Calculated properties

| Crystal | Symmetry | Case | Functional | Remark | Result |
|---|---|---|---|---|---|
| Ga1 In6 P7 | #146 | - | PBEsol | - | Debye temperature from elastic wave velocities 309.1 K; directional harmonic mean hole mass ⟨1/m<sub>h</sub>*⟩⁻¹ 0.129 m0 |
| Ni3Ag6In2 | C2/m | - | PBEsol | - | Debye temperature from elastic wave velocities 245.9 K |
| As1 Sb2 Se1 Y4 | #10 | - | HSE06 | - | Debye temperature from elastic wave velocities 312.6 K |
| Fe1 P1 S1 | #14 | - | PBEsol | - | Debye temperature from elastic wave velocities 761.4 K |
| Hf2CrZn | P4/mmm | - | r2SCAN | - | Debye temperature from elastic wave velocities 270.7 K |
| Ca1 In1 Ir1 Sn1 | #36 | at 2 GPa | r2SCAN | - | Debye temperature from elastic wave velocities 261.7 K |
| As1 K1 Na1 Rb1 | #186 | - | r2SCAN | - | Debye temperature from elastic wave velocities 196.8 K |
| PdAuBi2 | P-3m1 | at 2 GPa | r2SCAN | - | Debye temperature from elastic wave velocities 158.9 K |
| TiAg | P4/mmm | - | LDA | - | Debye temperature from elastic wave velocities 309.4 K |
| Ba2 Ca1 Te3 | #164 | - | PBEsol | - | Debye temperature from elastic wave velocities 191.9 K |
| Si5 Sn1 | #42 | - | MACE-MPA-0 (machine-learned potential) | - | Debye temperature from elastic wave velocities 324.8 K |
| Mo1 N1 | #62 | - | SevenNet-0 (machine-learned potential) | - | Debye temperature from elastic wave velocities 604.9 K |
| NbSn2 | Fddd | on the lattice of WSn2 | PBEsol | - | Debye temperature from elastic wave velocities 325.6 K |
| Al1 O2 S1 Y1 | #99 | - | PBEsol | - | Debye temperature from elastic wave velocities 553.6 K |
| Fr2 H6 Zr1 | #164 | - | r2SCAN | - | Debye temperature from elastic wave velocities 156.9 K |
| ZrPtGe | Pnma | - | r2SCAN | - | Debye temperature from elastic wave velocities 356.7 K |
| H1 Mg1 P1 Ra1 | #156 | - | r2SCAN | - | Debye temperature from elastic wave velocities 271.4 K |
| Al1 Co1 Cu1 Mn1 | #216 | - | PBEsol | - | Debye temperature from elastic wave velocities 428.1 K |
| Co2AuAl4 | Imm2 | - | r2SCAN | - | Debye temperature from elastic wave velocities 377.3 K |
| Al4 As6 B3 Sb1 | #44 | - | PET-MAD-S 1.6 (machine-learned potential) | - | Debye temperature from elastic wave velocities 445.6 K |
| C1 Si6 Sn3 | #44 | - | PET-OMAD-S (machine-learned potential) | - | Debye temperature from elastic wave velocities 352.1 K |
| Si1 Ta2 | #139 | - | HSE06 | - | Debye temperature from elastic wave velocities 368.8 K |
| Mn1 Sn1 Te4 Tl2 | #121 | - | PBEsol | - | Debye temperature from elastic wave velocities 145.7 K |
| Co2 Pd1 Sn4 | #12 | - | PBEsol | - | Debye temperature from elastic wave velocities 304.2 K |
| In2BSbAs2 | Imm2 | - | SevenNet-l3i5 (machine-learned potential) | - | Debye temperature from elastic wave velocities 184.7 K |
| SrNiPdSi | P-3m1 | - | PET-OMat-S (machine-learned potential) | - | Debye temperature from elastic wave velocities 248.3 K |
| Hg2 Se4 Si1 | #121 | - | r2SCAN | - | Debye temperature from elastic wave velocities 160.7 K |
| SbNO | I212121 | - | HSE06 | - | Debye temperature from elastic wave velocities 221.2 K |
| Fe3 V1 | #221 | - | PBEsol | doubtful | Debye temperature from elastic wave velocities 536.8 K |
| Ba2CoLiN | P4/mmm | on the lattice of Ba2CoAgN | BEEF-vdW | - | Debye temperature from elastic wave velocities 256.9 K |
| Ag1 Nb3 Ta2 | #65 | - | PBEsol | - | Debye temperature from elastic wave velocities 285.9 K |
| Cd1 Ga2 Ti1 | #123 | - | HSE06 | - | Debye temperature from elastic wave velocities 349.7 K |